## Ag3Cu3Ga2 in Pmmm
optB86b-vdW results
remark: doubtful: it includes the strain energy of another functional's geometry
energy of formation: 0.0 eV per atom

## Sc5Ag4Al in P4/mmm
r2SCAN+SOC results
remark: doubtful: it includes the strain energy of another functional's geometry
energy of formation: -0.3 eV per atom

## Pt2Zn in P63/mmc
GGA-PBEsol results
energy of formation: -0.3 eV per atom

## C7H5Bi in Pc
r2SCAN+D3(BJ) results
energy of formation: 0.4 eV per atom

## CaSc2Te4 in I422
PET-OMat-S (machine-learned potential) results
energy of formation: -1.1 eV per atom

## anatase-type SnO2 in I41/amd
rSCAN results
energy of formation: -1.9 eV per atom
measured: SnO2 (tetragonal, P42/mnm): formation enthalpy -2.006 eV/atom (298 K)

## LiAg2SbCl6 in R3
GGA-PBEsol results
energy of formation: -0.9 eV per atom

## InMnAu2 in Fm-3m
GGA-PBEsol results
energy of formation: -0.1 eV per atom

## Co2NiGe in P4/mmm
GGA-PBEsol results
remark: doubtful: it relaxed to a cell whose proportions differ from the given one's by over 8%
energy of formation: -0.2 eV per atom

## K2AgAuTe2 in P-6m2
MACE-MPA-0 (machine-learned potential) results
energy of formation: -0.7 eV per atom

## Fe3Co4Pt3 in P3m1
DFT-LDA results
remark: doubtful: it includes the strain energy of another functional's geometry
energy of formation: 0.1 eV per atom

## Fe2Ni3Cu in P4/mmm
r²SCAN results
remark: doubtful: it includes the strain energy of another functional's geometry
energy of formation: 0.0 eV per atom